Computed values

According to rev-vdW-DF2, the dissociation of AlH(N(CH3)2)* into Al(N(CH3)2)* and H* on Al/Rh-terminated RhAl(110) (remark: this method puts whole depositions too far uphill) has a ΔrE for separately adsorbed species of -0.10 eV.
At the rev-vdW-DF2 level, the elementary step CH3CH* + * → CH3C* + H* on Mo(111) (remark: not checked against measurements) shows a ΔrE for separately adsorbed species of -0.62 eV.
At the HSE06-D3(BJ)//r2SCAN+rVV10 level, the reaction O-H* + AlH3(NMe3) → O-AlH2(NMe3)* + H2 (AlH3(NMe3) = trihydrido(trimethylamine)aluminium) on methylated a-SiO2 representing SiOCH, with surface densities of 2.8 nm⁻² for Si-CH3 and 1.4 nm⁻² for OH (1.45 nm² cell) (remark: not checked against measurements; one patch of a glass that a learned potential made; the slab may have a lower form) shows a reaction energy from the separated reactants to the adsorbed products of -1.99 eV, a reaction energy to the fully separated products, referenced to the separated reactants of -1.93 eV and an E_des of the gaseous product of 0.06 eV.
According to RPBE//r2SCAN+rVV10, the etch step *NbOCl + *Cl → NbOCl2(g) (the Nb is an adatom, and takes Cl from the terrace) on Nb(110) with 4.9 Cl/nm² on the terrace (1.23 nm² cell) (remark: not checked against measurements) has a reaction energy excluding product desorption of 0.48 eV and a ΔE_rxn with the product adsorbed in its lowest-energy form found of 0.12 eV.
According to r2SCAN+rVV10//rev-vdW-DF2, the dissociation of adsorbed CHOH into adsorbed CH and OH on Si-terminated ZrSi2(021) (lattice parameters c < a < b) (remark: not checked against measurements) has a ΔrE for separately adsorbed species of -2.26 eV.
According to rev-vdW-DF2, the reaction Ta(CH3NCH2)(N(CH3)2)* → Ta(N(CH3)2)* + CH3NCH2* on N-terminated ε-TaN(10-11) (remark: this method puts whole depositions too far uphill) has a ΔrE for separately adsorbed species of -0.06 eV.
According to RPBE//rev-vdW-DF2, the reaction SiI2CH3* → SiICH3* + I* on Si-terminated C54-TiSi2(111) (remark: not checked against measurements) has a ΔrE for separately adsorbed species of -0.24 eV.
At the r2SCAN+rVV10//rev-vdW-DF2 level, the elementary step SiSiSi* + * → Si2* + Si* on Ru(0001) (remark: not checked against measurements; an adsorbate's atoms are at most weakly bonded to each other) shows a ΔrE for separately adsorbed species of -0.10 eV.